Compound, Space group, Theory, Remark, Formation enthalpy [eV per atom]
orthorhombic ordered Cu2ZnSi0.5Ge0.5S2Te2, No. 38, DFT-PBEsol, -, -0.3
cubic Ti5V3Cr16, No. 215, DFT-PBEsol, -, -0.1
monoclinic Y4SiPSe2, No. 10, DFT-PBEsol, -, -1.6
trigonal LiLuSTe, No. 156, PET-OMAD-S+D3(BJ) (machine-learned potential), -, -1.4
orthorhombic TaNiPt, No. 59, MS-PBEl, doubtful: it includes the strain energy of another functional's geometry, -0.5
orthorhombic ordered MgCo2As1.5P0.5, No. 38, hybrid DFT (HSE06), doubtful, -0.3
Ca2AgAu3Ge2S4Se4, P2, DFT-PBEsol, doubtful: it relaxed to a cell whose proportions differ from the given one's by over 8%, -0.6
Co9Ag7, P3m1, DFT (r2SCAN), doubtful: it includes the strain energy of another functional's geometry, 0.3
tetragonal Fe12CoNiPt2, No. 139, DFT-PBEsol, -, 0.0
Ag12AlGa5, P-62m, DFT-PBEsol, -, -0.1
orthorhombic ScFeCo2Sb2, No. 31, MACE-MPA-0 (machine-learned potential), -, -0.3
orthorhombic YAlGeO5, No. 55, DFT (r2SCAN), -, -3.0
Cu2CdGeSe3S, Cm, MACE-MPA-0 (machine-learned potential), -, -0.4
monoclinic Sr3In2As4, No. 12, MS1, doubtful: it includes the strain energy of another functional's geometry, -0.9
AlIn3Se4, Cm, rev-vdW-DF2, -, -0.5
VW2Cr3, P4/mmm, OFR2, doubtful: it includes the strain energy of another functional's geometry, 0.0
Ba4SnF10, I4/m, DFT-PBEsol, -, -3.5
rhombohedral In6GaAs2Sb5, No. 160, GAM, -, -0.1
monoclinic Ba4Mo2S7O, No. 12, hybrid DFT (HSE06), doubtful: it includes the strain energy of another functional's geometry, -1.6
Hf3Zr5C4S2O2, Pm, DFT-PBEsol, -, -1.6
tetragonal CaPt2Ga2, No. 129, DFT-PBEsol, -, -0.9
tetragonal Na2CdSiSe4, No. 121, hybrid DFT (HSE06), -, -0.9
monoclinic InGaSe3, No. 9, SOGGA, doubtful: it includes the strain energy of another functional's geometry, -0.5
tetragonal Li3ZnSc8Ni4, No. 139, GAM, -, -0.1
In8Se7S, R3m, rev-vdW-DF2, -, -0.5
tetragonal Mg2Rh2Al, No. 127, hybrid DFT (HSE06), doubtful: it includes the strain energy of another functional's geometry, -0.8
Ca6AuZn5, Cmmm, DFT-PBEsol, -, -0.3
rhombohedral BaSnO3, No. 148, AM05, doubtful: it includes the strain energy of another functional's geometry, -2.2
orthorhombic Hf2Cu2GeSiBiSb, No. 24, DFT-PBEsol, -, -0.3
LaScHfPt2, I-4m2, r²SCAN+SOC, doubtful: it includes the strain energy of another functional's geometry, -1.1
trigonal Ba2SrPb2Nb4O15, No. 156, DFT-PBEsol, -, -2.7
In2BiSe2S2, Imma, DFT (r2SCAN), -, -0.5